{"formula": "HgBe₄Te₅", "sg": "No. 82", "xc": "DFT (r2SCAN)", "remark": "doubtful", "average electron effective mass [m_0]": 1.38}
{"formula": "In2GaAlS6", "sg": "Cm", "xc": "PBE+D3", "average electron effective mass [m_0]": 0.17}